DFT results

## gas-phase reaction Pt(PF3)2 → Pt(PF3) + PF3
a collision-limit estimate on CCSD(T)//PBE0-D3(BJ) results
remark: not checked against measurements
log10 of an upper bound on the high-pressure rate constant in s⁻¹ (200 °C): -1.5
log10 of an upper bound on the high-pressure rate constant in s⁻¹ (300 °C): 1.8
log10 of an upper bound on the high-pressure rate constant in s⁻¹ (400 °C): 4.2

## a 5-atom Ir cluster on α-cristobalite SiO2(101) with 4.9 single silanols per nm²
r2SCAN+rVV10 results
remark: this method missed its lab check; reactions weren't searched for, so a lower one may exist
energy of a form that breaks surface bonds, relative to the lowest intact form: -1.11 eV

## Mo(C₆H₆)₂ on the fully Si–OH terminated 4H-SiC(0001) surface, molecular adsorbate, areal density 1.02 nm⁻²
r2SCAN+rVV10 results
remark: the gap nearly closes, so it's sensitive to the cell and method; an idealized termination
net Bader charge on the adsorbate: 0.02 e
vacuum level shift on adsorption: -0.07 eV

## adsorbate-free CoSi₂(111) cut to expose an intact Si-Co-Si sandwich layer, C atom (bonded to O and 2 C, and to Co of the surface) of intact adsorbed acetylacetone (enol), surface coverage 0.91 nm⁻²
r2SCAN on r2SCAN+rVV10 geometries results
Bader charge of C (ground state): 0.26 e
Bader charge of C (with the core hole, counting its charge): -0.58 e
adsorbate's gain of Bader electrons with the core hole (which overstates the charge transfer): 0.74